Simulation summary

K2TaNbO6 (P4/mmm) was studied in LAK, where its relative energy vs. the Amm2 polymorph equals 7.41 meV per atom. Ge3SiC2 (P3m1) was studied in GFN1-xTB (tight binding), where its elastic stiffness constant C33 equals 53.20 GPa and its elastic stiffness constant C44 equals 1.22 GPa. ordered In0.5Al0.5N (Cm) (+1.6% biaxial strain in the (001) plane) was studied in PBEsol, where its largest Al–ligand distance in the first coordination shell equals 2.007 Å and its strain along the (001) plane normal equals -1.359 %. K3NaTe2O6 (P-3) was studied in optB88-vdW (remark: doubtful: it includes the strain energy of another functional's geometry), where its formation energy per atom equals -1.70 eV per atom. Within LDA, AlSiGeTaO8 (I-4m2) (+1% biaxial strain in the (001) plane) is found to have an average electron effective mass of 0.95 m_e. Mg3Al2N4 (C2/c) was studied in revTPSS, where its average electron effective mass equals 0.25 m_e. Within r2SCAN, La2CoNi7Zn2 (P-6m2) is found to have a DOS within ~0.4 eV of E_F of 0.770 states/eV per atom, a spin polarisation in the vicinity of the Fermi level of -38.87 % and a largest local magnetic moment (spin contribution) of 1.495 Bohr magnetons. ZnTiO3 (zinc metatitanate) (Pna21) (+3% biaxial strain in the (001) plane, other dimensions held) was studied in PET-OMat-S+D3(BJ) (machine-learned potential) (remark: without LO-TO splitting), where its highest phonon wavenumber at q = 0 (without LO–TO splitting) equals 751 1/cm.